According to HSE06, monoclinic GaTe has a calculated direct band gap of 1.44 eV. Experiment gives it a band gap of 1.66 eV (298 K).

At the r²SCAN level, ScMg2Zn in I4/mmm shows a bulk modulus K of 55 GPa.

According to r²SCAN, tetragonal Pt5AgSi in P4/mmm has a shear modulus of 62 GPa and an E of 171 GPa.

At the a search for hops corrected in HSE06 (with a learned potential, which alone relaxed some or all structures) level, orthorhombic perovskite YScO3 (remark: here with no correction for the supercell's size) shows an O vacancy migration barrier for 3D diffusion (HSE06) of 0.55 eV.

At the r²SCAN level, hexagonal LaIr5 in P6/mmm shows a calculated band gap E_g of 0.00 eV. In experiments on it, the band gap is 0 eV (D2d, a metal, no gap).

According to r²SCAN, interstitial O in Hf3C2O in C2/m has a binding energy of a single interstitial O atom of 3.49 eV, a volume occupied by a single inserted O atom of 10.6 Å³ and a change in total magnetic moment of the cell on adding one O atom of 0.00 μ_B.

According to HSE06, as a correction to r2SCAN+rVV10, the (100) surface plane of ferroelectric SrBi2Ta2O9 has an ionization energy I from DFT-HSE06 of 8.59 eV and an electron affinity χ calculated with HSE06 of 4.81 eV. In the lab, SrBi2Ta2O9 (Cmc21) shows an electron affinity of 3.4 eV (film, XPS).

According to r2SCAN, from the Fermi surface, Ni7Ge in Fm-3m has a direction-averaged plasma frequency of 3.91 eV.